Simulation summary

crystal	symmetry	system	method	remark	result
reaction Cu(P(CH3)3)(Cp)* → Cu(P(CH3)3)* + (Cp)* on Al-terminated θ-CuAl2(001) precovered with 16.4 H per nm²	-	1.83 nm² cell	harmonic transition-state theory on r²SCAN+rVV10//rev-vdW-DF2	the same calculation in rev-vdW-DF2 missed its lab check on clean surfaces' barriers; the surface itself rearranges; the layer rearranges into a higher form than its reference, and a lower one may exist; the saddle has no imaginary mode on a rigid slab; may include a further rebuilding of the surface; may be too fast, as any rise to the separated fragments isn't counted	log10 of the forward rate constant in s⁻¹ at 200 °C 12.1; log10 of the forward rate constant in s⁻¹ at 300 °C 12.6; log10 of the forward rate constant in s⁻¹ at 400 °C 12.9
RuTi	Pm-3m	Cr at the Ru position, rich limits set by the pure elements or spontaneous vacancies, ignoring other compounds	RPBE on r²SCAN geometries	not checked against measurements	Cr impurity formation energy in the Ru-rich limit, referenced to bulk Cr 1.17 eV; Cr impurity formation energy in the Ti-rich limit, referenced to bulk Cr -0.32 eV
zinc-blende gallium phosphide	-	Si at the Ga position paired with a missing P atom, charge +1, spin 1/2, about Cs symmetry, nucleus: P with 4 Ga at 2.35 to 2.38 Å, 5.89 Å from the atom with the most spin, mean of 2 alike	r²SCAN on HSE06 geometries	this charge is never the stable one	N↑ − N↓ in the atom's Voronoi cell 0.044 electrons
YCoSi2	Cmcm	-	PBEsol + Boltzmann transport	the same calculation in r2SCAN missed its lab check	a-axis phonon-limited resistivity at 673 K 50.0 uOhm cm; phonon-limited electrical resistivity along b at 673 K 172 uOhm cm; ρph along the c axis at 673 K 38.4 uOhm cm; orientationally averaged phonon-limited resistivity at 673 K 57.9 uOhm cm
substitutional Ti on the Co sublattice at the Σ5 (310)/[001] STGB in fluorite CoSi2	-	one solute atom per 0.89 nm²	r2SCAN meta-GGA	not checked against measurements; a lower, rearranged form isn't counted; the host has moments that may be an artifact; the fracture surfaces are metastable	free-surface minus interface segregation energy per solute atom (Rice-Wang, negative = embrittling), with the most stable site on either fracture surface -0.64 eV; areal change in separation energy caused by the solute, for the most favorable site on either fracture surface -0.11 J/m²; free-surface segregation energy from its most stable form, off the lattice sites beside an empty Co site, in bulk CoSi2 (negative if bound) (solute at its most stable site on either fracture surface) -2.57 eV
Sn-substituted perovskite BaZrO3 (2 Sn on Zr sites per 8 formula units)	-	one quasi-random cell, stress-free, space group Cmcm, pseudocubic axes a ≤ b ≤ c, single domain at 0 K and fixed strain	GGA-PBEsol	the same calculation in r2SCAN+rVV10 missed its lab check; its symmetry isn't settled	lowest principal static k-value 37.1; second-largest eigenvalue of the total (electronic + ionic) dielectric tensor 41.5; static dielectric constant κ along the highest-permittivity principal axis 44.5
Co (cobalt)	P63/mmc	free-standing [0001] NW (diameter 1.34 nm), 54 atoms per repeat, 300 K, current along the wire, by projection on atomic spheres	GGA-PBEsol	a lower magnetic state may have been missed; the k-mesh may miscount a channel	ballistic conductance projected onto the under-coordinated atoms, normalised to the total 54.0 %
Si	Fd-3m	cleavage through a sheet of interstitial Ni in the (111) plane, 1.95 Ni per nm² or 1 per 4 primitive cells of the plane, neutral cell, cut between atomic planes 2.36 Å apart	r2SCAN meta-GGA	not checked against measurements; may depend on the slab's thickness; less certain, as the guest may lift the face's reconstruction	change in relaxed work of separation per Ni atom (bulk-to-surface segregation energy, negative if embrittling) -1.17 eV; relative change in relaxed cleavage energy compared with the pristine crystal -12.1 %; energy per unit cross-sectional area to cleave into two relaxed surfaces 2.66 J/m²
reaction Ir(EtCp)(chd)* → Ir(EtCp)* + chd* on Ir(111) precovered with 7.4 O per nm²	-	1.61 nm² cell, chd: 1,3-cyclohexadiene	harmonic transition-state theory on RPBE//rev-vdW-DF2	includes a transfer of charge that depends on the cell, and is probably overstated; an adsorbed state may be short-lived; DFT didn't follow the whole path; may be too fast, as any rise to the separated fragments isn't counted; the reactant is unbound in this method, so this means little	log10 of the forward rate constant in s⁻¹ at 200 °C -9.2; log10 of the forward rate constant in s⁻¹ at 300 °C -5.4; log10 of the forward rate constant in s⁻¹ at 400 °C -2.8
MoO2Cl2 adsorbed on the Cl-precovered (4.8 nm⁻²), Si-terminated (112) surface of tetragonal MoSi2	-	1.24 nm² cell	rev-vdW-DF2	this method missed its lab check on clean surfaces; the surface itself rearranges; the layer rearranges into a higher form than its reference, and a lower one may exist; an adsorbed state may be short-lived	change in adsorption energy relative to the clean surface (positive = weaker binding) 0.83 eV
bare (0001) β-Si3N4	-	Pt atom (in C8H12Pt; bonded to 3 C, and to N of the surface) of reacted Pt(MeCp)Me3 (split into C9H15Pt (on N and Si) and H (on N)), coverage 0.67 per nm²	PBEsol ΔSCF on r²SCAN+rVV10 geometries	its lab check passed, but had no case like this; the surface is metastable, as it has a lower form; its calibration, in a metal, may not carry over; other products may be lower; less sure for a transition metal in a compound	Pt 4f7/2 binding energy (referenced to the vacuum level of the adsorbate-free surface, calibrated to one measured line) 78.62 eV
oxidation of the Ge–H bond in the SiGe cluster model Ge(SiH3)3–H by ClO⁻ in water	-	3 further explicit waters, etchant at 1 mol/L, one-step oxidation	ωB97M-V/C-PCM//B3LYP-D4	this method missed its lab check; the change with temperature is unreliable; B3LYP-D4 and ωB97M-V disagree, so the saddle may be misplaced; only the oxidant's O transfer was searched, and its Cl transfer may be much faster; ωB97M-V's barriers for Ge and SiGe are far above those from measured etch rates	decadic logarithm of the Eyring–Polanyi rate per bond in s⁻¹ at 80 °C with etchant at 1 mol dm⁻³ -6.0
a-GaZnO (Ga:Zn = 2:1)	-	Zn atom (bonded to 4 O and 1 H; to 4 O without the defect; 2.11 Å from the defect) at interstitial H (charge -1; as H on metal; nearest metals Ga at 1.6 Å, Zn at 2.1 Å, Ga at 2.3 Å, Ga at 2.9 Å and Ga at 3.1 Å)	LAK on r²SCAN geometries	such values missed their lab check; a learned potential made the glass; usually not the lowest form at this charge; includes a lasting rearrangement of the glass	QCC C_Q for Zn-67 -23.8 MHz
a-InZnO (In:Zn = 1:3)	-	O atom (bonded to 1 In and 4 Zn; 3.30 Å from the defect) at an O vacancy with one H 2.2 Å away (charge -1; as H on metal; the missing O was bonded to 1 In and 3 Zn; the metals nearest to the vacant site are Zn at 1.6 Å, In at 1.9 Å, Zn at 2.1 Å, Zn at 2.2 Å and Zn at 3.2 Å)	r2SCAN meta-GGA	such values missed their lab check; a learned potential made the glass; the structure isn't a minimum in HSE06; it may ionize in a larger cell; metals trap two of the electrons, and in HSE06 such forms are almost never as stable as charge +1	NQCC C_Q for ¹⁷O 1.92 MHz; quadrupolar asymmetry 0.53
bilayer of GaSe-type GaInS2 (S-Ga-In-S from the bottom) on ZrS2 in AbC BaaB stacking	-	sites lettered from the bottom, anions in capitals, strained to a common lattice	HSE06 on r²SCAN+rVV10 geometries	not checked against measurements	calculated band gap 1.54 eV
bilayer of WSiGeN4 (N-Ge-N-W-N-Si-N from the bottom) on MoSi2N4 in AbBcBbA BaAcAaB stacking	-	sites lettered from the bottom, anions in capitals, strained to a common lattice	rev-vdW-DF2 with spin-orbit coupling	not checked against measurements	VB edge position at Γ relative to E_vac on the upper side -4.864 eV; wavefunction weight on layer 1 from the bottom at the valence band edge Ev 96 %; wavefunction weight on layer 2 from the bottom at the valence band edge Ev 4 %; conduction band minimum at K relative to the top vacuum level -3.439 eV; fraction of the CBM state localized on layer 1 from the bottom 0.00 %; fraction of the CBM state localized on layer 2 from the bottom 100 %